Simulation summary

[PBE] rhombohedral ordered In₀.₅Ga₀.₅N (R3m): a = 3.394 Å, lattice parameter c = 16.73 Å, volumetric mass density = 6.343 g/cm³, mean nearest-neighbor separation = 2.017 Å, distance from gallium to the closest atom in its first coordination shell = 1.942 Å, longest Ga–X distance (X = first-shell neighbor) = 2.051 Å
[PBEsol] trigonal PdPtTe₂ (P-3m1) (remark: without LO-TO splitting): highest optical phonon frequency at Γ = 170 cm⁻¹
[HSE06@PBE] tetragonal ordered Sn₀.₁₂₅Si₀.₈₇₅ (I-42m): computed energy band gap = 0.98 eV
[LDA] orthorhombic Rb₂PdTe₂ (Immm), +1.5% equibiaxial strain in (001): longest Pd–X distance (X = first-shell neighbor) = 2.624 Å, strain along the (001) plane normal = -0.974 %
[vdW-DF2] Ta2O5 (Cmmm): ΔE relative to I4/mmm = -146.2 meV/atom
[SevenNet-l3i5 (machine-learned potential)] trigonal Mg₃ZrSn₂O₉ (P-3m1): volume = 13.9 Å³ per atom
[PBEsol] orthorhombic Sr₂LaNbO₆ (Pmm2): volume = 17.1 Å³ per atom
[LDA] trigonal ordered ReS₁.₅Te₀.₅ (P3m1): N(E) within ~0.2 eV of EF = 0.822 states/eV per atom, largest local spin magnetic moment μ_spin = 0.000 Bohr magnetons